PBEsol+DMFT predicts that La<sub>2</sub>CuO<sub>4</sub> (lanthanum cuprate) in Cmce, no. 64 (+1.5% shear strain between [001] and [100]) has a largest lasting magnetic moment of any d shell in the paramagnetic regime of 0.794 μ_B and a largest instantaneous d-shell magnetic moment of 0.919 μ_B.
PBEsol+DMFT predicts that TaRu in P4/mmm (-0.5% biaxial strain in the (100) plane) has a largest lasting magnetic moment of any d shell in the paramagnetic regime of 0.125 μ_B, a largest instantaneous d-shell magnetic moment of 1.500 μ_B and a ratio of the quasiparticle effective mass to the band mass of 1.076.
PBEsol+DMFT gives YRh2P2 in P4/nmm a largest lasting magnetic moment of any d shell in the paramagnetic regime of 0.092 μ_B, a largest instantaneous d-shell magnetic moment of 1.210 μ_B and a ratio of the quasiparticle effective mass to the band mass of 1.062.
PBEsol+DMFT predicts that Na<sub>3</sub>Mn<sub>2</sub>BiO<sub>6</sub> in C2, no. 5 has a largest lasting magnetic moment of any d shell in the paramagnetic regime of 3.909 μ_B and a largest instantaneous d-shell magnetic moment of 3.981 μ_B.
PBEsol+DMFT predicts that Mo<sub>4</sub>GaC<sub>2</sub>P in P-6m2, no. 187 has a largest lasting magnetic moment of any d shell in the paramagnetic regime of 0.114 μ_B, a largest instantaneous d-shell magnetic moment of 1.754 μ_B and a ratio of the quasiparticle effective mass to the band mass of 1.111.
PBEsol+DMFT gives L12 CrPt<sub>3</sub> in Pm-3m, no. 221 a largest lasting magnetic moment of any d shell in the paramagnetic regime of 3.369 μ_B and a largest instantaneous d-shell magnetic moment of 3.649 μ_B.
PBEsol+DMFT gives BaMnAs in P4/nmm, no. 129 (on the lattice of BaMnP) a largest lasting magnetic moment of any d shell in the paramagnetic regime of 2.234 μ_B and a largest instantaneous d-shell magnetic moment of 2.788 μ_B.
PBEsol+DMFT predicts that Ag2CoSiTe4 in I-42m (+2.4% biaxial strain in the (001) plane, other dimensions held) has a largest lasting magnetic moment of any d shell in the paramagnetic regime of 1.947 μ_B and a largest instantaneous d-shell magnetic moment of 2.031 μ_B.